{"formula": "gaseous MgCp2(CO)", "xc": "PBE0-D3(BJ)", "electric dipole moment [D]": 0.42, "orbital energy of the HOMO [eV]": -6.42, "theoretical ΔE_HOMO-LUMO [eV]": 6.09, "ZPE [kJ/mol]": 454.7, "S° at T = 298 K [J/(mol K)]": 504, "harmonic IR peak position of the most intense band [cm⁻¹]": 797}